## CoNiAl$_{2}$ (space group Cmmm, No. 65)
PET-OMat-S (machine-learned potential) results
volume per atom: 11.8 Å³ per atom

## V$_{2}$HfCN$_{2}$ (space group I4/mmm, No. 139)
PBEsol results
volume per atom: 9.8 Å³ per atom

## GaP
B3LYP results
theoretical energy gap: 2.87 eV
expt.: band gap 2.26 eV (approximate)

## BaSrNb$_{2}$O$_{6}$ (space group P4/mmm, No. 123), -0.75% biaxial strain parallel to (001)
PBE results
remark: doubtful: it includes the strain energy of another functional's geometry
E$_{strain}$: 8.914 meV/atom